{"formula": "AgFe2IO6", "sg": "#146", "xc": "HISS", "calculated energy gap [eV]": 4.12}
{"formula": "CuNiP2", "sg": "#164", "xc": "GAM", "calculated energy gap [eV]": 0.00}
{"formula": "O4SiSn", "sg": "#82", "case": "under 5 GPa", "xc": "DSH", "calculated energy gap [eV]": 6.76}
{"formula": "B2H2O3Sn", "sg": "#157", "case": "in the SnB2O3F2 lattice", "xc": "DFT (r2SCAN)", "calculated energy gap [eV]": 2.98}
{"formula": "F4In2Sn", "sg": "#139", "xc": "vdW-DF2", "calculated energy gap [eV]": 2.29}
{"formula": "Si7Sn", "sg": "#38", "case": "in the GeSi7 lattice", "xc": "hybrid DFT (HSE06)", "calculated energy gap [eV]": 0.60}
{"formula": "Au2BrCs3", "sg": "#71", "case": "under 1 GPa", "xc": "r2SCANh", "calculated energy gap [eV]": 3.25}
{"formula": "Au2In8NiPd", "sg": "#139", "case": "in the NiPdAu2Sn8 lattice", "xc": "hybrid DFT (HSE06)", "calculated energy gap [eV]": 0.00}
{"formula": "LiIrSe2", "sg": "R-3m", "case": "+1.5% biaxial strain in the (11-20) plane", "xc": "DFT (r2SCAN)", "calculated energy gap [eV]": 1.05}
{"formula": "GeRhV", "sg": "#216", "xc": "DFT (r2SCAN)", "calculated energy gap [eV]": 0.62}
{"formula": "Au2MoZr3", "sg": "#123", "xc": "hybrid DFT (HSE06)", "calculated energy gap [eV]": 0.00}
{"formula": "Al4In3P7", "sg": "#160", "case": "+3.6% strain applied along the [1-100] axis", "xc": "hybrid DFT (HSE06)", "calculated energy gap [eV]": 1.84}
{"formula": "LaCu2P2", "sg": "P-3m1", "xc": "hybrid DFT (HSE06)", "calculated energy gap [eV]": 0.00}
{"formula": "Al3Co2Nb", "sg": "#123", "xc": "DFT (PBEsol)", "calculated energy gap [eV]": 0.00}
{"formula": "AsIn2N", "sg": "#156", "case": "(10-10) biaxial strain, ε = -1.5%", "xc": "DFT (r2SCAN)", "calculated energy gap [eV]": 0.00}
{"formula": "HfZrTi2S8", "sg": "P3m1", "case": "-1% uniaxial strain along [11-20]", "xc": "r2SCAN+D3(BJ)", "calculated energy gap [eV]": 0.47}
{"formula": "Ba2SnPbO6", "sg": "C2/m", "case": "+2% uniaxial strain along [100]", "xc": "WC", "calculated energy gap [eV]": 0.38}
{"formula": "NiTa", "sg": "#129", "case": "(001) biaxial strain, ε = +1.5%", "xc": "HISS", "calculated energy gap [eV]": 0.00}
{"formula": "Pb5S4Se2Sn", "sg": "#164", "xc": "DFT (r2SCAN)", "calculated energy gap [eV]": 0.43}
{"formula": "Zr2Ti2PbAs", "sg": "I4mm", "case": "on the lattice of Zr2Ti2PbSb", "xc": "hybrid DFT (HSE06)", "calculated energy gap [eV]": 0.00}
{"formula": "C4Si2Ti5W", "sg": "#156", "xc": "hybrid DFT (HSE06)", "calculated energy gap [eV]": 0.00}
{"formula": "Ti4Bi2Sb5As", "sg": "Amm2", "xc": "DFT-LDA", "calculated energy gap [eV]": 0.00}
{"formula": "O3Sc2", "sg": "#12", "xc": "DD-RSH-CAM+SOC", "calculated energy gap [eV]": 7.05, "experiment": "O3Sc2 (Ia-3): band gap = 6.0 eV (approximate)"}
{"formula": "Bi3GaSe6", "sg": "#160", "xc": "HSE06+D3(BJ)", "calculated energy gap [eV]": 0.37}
{"formula": "Ge7Si", "sg": "#115", "xc": "GFN1-xTB (tight binding)", "remark": "doubtful: the gap is so narrow that the bands may be crossed or inverted", "calculated energy gap [eV]": 0.06}
{"formula": "Cd2Mg4S3Se3", "sg": "#156", "xc": "hybrid DFT (HSE06)", "calculated energy gap [eV]": 2.49}
{"formula": "ClO2Rb", "sg": "#63", "xc": "PBE0", "calculated energy gap [eV]": 4.97}
{"formula": "SrZrO3", "sg": "R3c", "xc": "hybrid DFT (HSE06)", "calculated energy gap [eV]": 5.37}
{"formula": "As3Ga4N", "sg": "#38", "case": "in the Al4NAs3 lattice", "xc": "hybrid DFT (HSE06)", "calculated energy gap [eV]": 0.00}
{"formula": "La3O4At", "sg": "P4/mmm", "xc": "DFT (PBEsol)", "calculated energy gap [eV]": 2.87}
{"formula": "As2Se3", "sg": "#164", "case": "under 4 GPa", "xc": "HSE12s", "calculated energy gap [eV]": 0.60, "experiment": "As2Se3 (amorphous) at ambient pressure: optical gap = 1.76 eV (Tauc plot)"}
{"formula": "HgKSbSr", "sg": "#216", "xc": "hybrid DFT (HSE06)", "calculated energy gap [eV]": 1.36}